Computed values

1. Bi₄Te₅S in No. 8: r2SCAN+SOC (remark: The undoped crystal's own electrons and holes change the coefficient by 10 μV/K or more up to 10¹⁹ per cm³ at 300 K, up to 10²⁰ at 600 K and up to 10²⁰ at 900 K, and the second set's often at heavier doping and lower temperature too. Those values, of which some even have their sign reversed, hang on the gap, and on giving electrons and holes the same relaxation time. r2SCAN usually makes a gap too narrow. HSE06 gives these bands a gap of 0.04 eV) Seebeck coefficient S (undoped, DOS scattering, 300 K) -84 μV K⁻¹, Seebeck coefficient S (undoped, DOS scattering, 600 K) -73 μV K⁻¹, Seebeck coefficient S (undoped, DOS scattering, 900 K) -69 μV K⁻¹
2. HfGe2F8 in C2/m, electrons: HSE06+SOC thermopower S with 1e+18 carriers/cm³ at 600 K -709 μV K⁻¹, thermopower S with 1e+19 carriers/cm³ at 600 K -511 μV K⁻¹, thermopower S with 1e+20 carriers/cm³ at 600 K -313 μV K⁻¹, thermopower S with 1e+21 carriers/cm³ at 600 K -121 μV K⁻¹
3. PrV₂O₆(IO₃) in No. 57, temperature: 600 K: r²SCAN phonon thermal conductivity in the a direction inside one 100 nm grain 1.0 W/(m K), b-axis lattice thermal conductivity of a single 100 nm grain 0.85 W/(m K), single-grain lattice thermal conductivity κ_l (c axis, 100 nm grain) 1.9 W/(m K)
4. SrCa₃F₈ in No. 221: r²SCAN square root of the per-axis mean-square displacement (MSD) of Sr at 0 K 0.038 Å, square root of the per-axis mean-square displacement (MSD) of Ca at 0 K 0.047 Å, square root of the per-axis mean-square displacement (MSD) of F at 0 K 0.062 Å
5. K₂Ca(SO₄)₂·H₂O in No. 11: r²SCAN root-mean-square displacement of potassium atoms along a at 298 K 0.164 Å, root-mean-square displacement of potassium atoms along b at 298 K 0.124 Å, root-mean-square displacement of potassium along the c axis at 298 K 0.144 Å, root-mean-square displacement of calcium atoms along a at 298 K 0.099 Å, root-mean-square displacement of calcium atoms along b at 298 K 0.096 Å, root-mean-square displacement of calcium along the c axis at 298 K 0.108 Å
6. α-Na₂S₂, conduction electrons: HSE06+SOC thermopower S with 1e+18 carriers/cm³ at 300 K -485 μV K⁻¹, thermopower S with 1e+19 carriers/cm³ at 300 K -292 μV K⁻¹, thermopower S with 1e+20 carriers/cm³ at 300 K -132 μV K⁻¹, thermopower S with 1e+21 carriers/cm³ at 300 K -69 μV K⁻¹
7. InGa₃Se₄ in No. 186, temperature: 600 K: r2SCAN+rVV10 phonon thermal conductivity in the a direction inside one 100 nm grain 5.1 W/(m K), b-axis lattice thermal conductivity of a single 100 nm grain 5.1 W/(m K), single-grain lattice thermal conductivity κ_l (c axis, 100 nm grain) 0.23 W/(m K)
8. Fe2InSnO6 in P1: r2SCAN+U mean Fe on-site force constant 200 N/m, mean In on-site force constant 260 N/m, mean Sn on-site force constant 389 N/m, mean O on-site force constant 194 N/m